rock-salt lithium fluoride by B3LYP -> static dielectric constant 11.0 [experimental value: static permittivity 9.3 (NaCl structure, single crystal, 298 K)]
spinel silver molybdate by revPBE -> static dielectric constant 16.7 [experimental value: static permittivity 8.08 (ceramic, microwave frequency, sintered at 450 °C)]